PET-OMat-S (machine-learned potential) run on Ti3RuZn2 (I4/mmm, #139), I4/mmm chemical order, 56% hetero-pairs finished: relative energy vs. P4/mmm ordering = 32.29 meV atom⁻¹
r²SCAN run on Tl3ClBr2 (P-3m1, #164) finished: C33 = 23.34 GPa, C44 = 13.37 GPa, Hill-averaged Poisson ratio = 0.354, longitudinal sound velocity vl (polycrystalline) = 2.157 km/s, vt (polycrystal) = 1.025 km/s, θD from the mean sound velocity = 104.0 K
r2SCAN+SOC run on NaLuTe2 (P63/mmc) finished: electron band mass = 0.46 m₀
r2SCAN+D4 run on Mg2HgZn2S5 (I-4m2, #119) (remark: doubtful: it includes the strain energy of another functional's geometry) finished: ΔEf = -1.13 eV atom⁻¹